DFT results

1. Pt2Te3(0001)/BaGeO3(001) stack: r2SCAN+rVV10 shortest distance across 3.06 Å, interface dipole 0.686 eV
2. Pt(111)/HfO2(011) [Pbca] stack: r2SCAN+rVV10 shortest distance across 2.02 Å, interface dipole 0.744 eV
3. PtSi(101)/CaGa4O7(110) stack: r2SCAN+rVV10 shortest distance across 1.66 Å, interface dipole 0.942 eV
4. P63/mmc VP(10-10) on Pm-3m K3AuO(110): r2SCAN+rVV10 shortest distance across 3.14 Å, interface dipole 3.04 eV
5. WSi2(110)/SiS2(010) stack: r2SCAN+rVV10 shortest distance across 2.43 Å, interface dipole -0.0592 eV
6. hexagonal CuAlO2(10-10)/Si3Ge(110) [diamond structure (100)] stack: r2SCAN+rVV10 shortest distance across 1.70 Å, interface dipole -0.153 eV
7. HfC(100)/NdOBr(001) stack: r2SCAN+rVV10 shortest distance across 3.37 Å, interface dipole 0.371 eV
8. PtSe2(0001)/Ca4As2O(001) stack: r2SCAN+rVV10 shortest distance across 3.00 Å, interface dipole 1.45 eV
9. Pt(111)/Ca2Si(001) stack: r2SCAN+rVV10 shortest distance across 2.33 Å, interface dipole 3.13 eV
10. I4/mmm NbGa3(001) on Fm-3m Be2C(111): r2SCAN+rVV10 shortest distance across 2.32 Å, interface dipole 1.23 eV
11. MgPd(110)/NdAlO3(10-14) stack: r2SCAN+rVV10 shortest distance across 1.96 Å, interface dipole 0.530 eV
12. I41/amd Sn(100) on I4/mmm Ca2ZnN2(110): r2SCAN+rVV10 shortest distance across 2.33 Å, interface dipole 1.31 eV
13. Ti2InN(0001)/SrCaSn(100) stack: r2SCAN+rVV10 shortest distance across 2.80 Å, interface dipole 2.66 eV
14. Pt(111)/KO(111) stack: r2SCAN+rVV10 shortest distance across 3.13 Å, interface dipole 3.64 eV
15. I41md NbP(101) on Imma BaPbO3(001): r2SCAN+rVV10 shortest distance across 1.92 Å, interface dipole -0.672 eV
16. RuAl(100)/Ga4GeO8(20-1) stack: r2SCAN+rVV10 shortest distance across 2.09 Å, interface dipole -2.61 eV
17. CoGa(110)/trigonal La2O3(0001) stack, lattice match 3: r2SCAN+rVV10 shortest distance across 1.97 Å, interface dipole 1.30 eV
18. Cu(111)/Mg4Nb2O9(0001) stack, lattice match 2: r2SCAN+rVV10 shortest distance across 2.27 Å, interface dipole 1.42 eV
19. Sr2Nb5O9(001)/CaF2(110) stack: r2SCAN+rVV10 shortest distance across 2.18 Å, interface dipole 0.705 eV
20. P63mc MoN(11-20) on P-3m1 CaMg2As2(0001): r2SCAN+rVV10 shortest distance across 2.02 Å, interface dipole 1.20 eV
21. ScAs(100)/CdAs2(100) stack: r2SCAN+rVV10 shortest distance across 2.60 Å, interface dipole 0.00724 eV
22. TiAl(101)/BaSe(100) stack: r2SCAN+rVV10 shortest distance across 2.59 Å, interface dipole 2.09 eV
23. Ta2C(0001)/CuGaSe2(101) stack: r2SCAN+rVV10 shortest distance across 2.55 Å, interface dipole -0.0819 eV
24. TaB(001)/RbHoSe2(10-14) stack: r2SCAN+rVV10 shortest distance across 2.11 Å, interface dipole 1.00 eV
25. Tl(0001)/hexagonal Si3N4(10-10) stack, lattice match 2: r2SCAN+rVV10 shortest distance across 2.39 Å, interface dipole -2.16 eV
26. CuSe2(101)/tetragonal GeO2(100) stack: r2SCAN+rVV10 shortest distance across 2.77 Å, interface dipole -0.659 eV
27. TaB2(10-11)/SrCuAs(10-10) stack, lattice match 3: r2SCAN+rVV10 shortest distance across 1.95 Å, interface dipole 0.876 eV
28. Fm-3m Pt(100) on P4/nmm NdSF(001): r2SCAN+rVV10 shortest distance across 2.39 Å, interface dipole 0.952 eV
29. Ag(100)/YSF(10-10) stack: r2SCAN+rVV10 shortest distance across 2.50 Å, interface dipole 0.349 eV
30. Pnnm CrB4(001) on Pc Ag2ZnSiO4(010): r2SCAN+rVV10 shortest distance across 1.41 Å, interface dipole -0.318 eV
31. monoclinic MoO2(10-1)/cubic CdSe(110) stack: r2SCAN+rVV10 shortest distance across 2.19 Å, interface dipole -0.123 eV
32. ScSe(100)/NaMgF3(010) stack: r2SCAN+rVV10 shortest distance across 2.49 Å, interface dipole 2.61 eV